## triclinic Fe9O10 (space group P-1), gap: own, wavelength: 633, thickness: 200
r²SCAN+U with independent particles and r²SCAN+U's gap, at long wavelengths results
n(0) (IPA): 2.40
Δn(ω→0) in the IPA: 0.241

## ilmenite-type manganese(II) titanate, gap: HSE06, wavelength: 589, thickness: 500
r²SCAN+U with independent particles and HSE06's gap, at long wavelengths results
n(0) (IPA): 2.25
Δn(ω→0) in the IPA: 0.115
experimental value: refractive index = 2.481 (at 589 nm, middle principal value), size of the birefringence = 0.27 (pyrophanite, at 589 nm)

## BaGeS3 (space group P21/c), gap: HSE06, wavelength: 589, thickness: 500
r²SCAN with independent particles and HSE06's gap, at long wavelengths results
n(0) (IPA): 2.21
Δn(ω→0) in the IPA: 0.115

## orthorhombic NbTmSr2O6 (space group Imm2), gap: HSE06, wavelength: 193, thickness: 500
r²SCAN with independent particles and HSE06's gap, at long wavelengths results
n(0) (IPA): 1.99
Δn(ω→0) in the IPA: 0.005

## monoclinic SnCaI4 (space group C2/m), gap: HSE06, wavelength: 248, thickness: 500
r²SCAN with independent particles and HSE06's gap, at long wavelengths results
n(0) (IPA): 2.14
Δn(ω→0) in the IPA: 0.109

## rock-salt MgS (space group Fm-3m), gap: G0W0, wavelength: 589, thickness: 500
r²SCAN with independent particles and G0W0's gap, at long wavelengths results
n(0) (IPA): 2.16
Δn(ω→0) in the IPA: 0.000
experimental value: refractive index = 2.268 (at 589 nm, 298 K)

## rhombohedral AlZnSbTe (space group R3m), gap: own, wavelength: 589, thickness: 500
r²SCAN with independent particles and r²SCANh's gap, at long wavelengths results
n(0) (IPA): 2.893
Δn(ω→0) in the IPA: 0.030

## orthorhombic PtLa2O4 (space group Cmce), gap: HSE06, wavelength: 193, thickness: 500
r²SCAN with independent particles and HSE06's gap, at long wavelengths results
n(0) (IPA): 2.40
Δn(ω→0) in the IPA: 0.373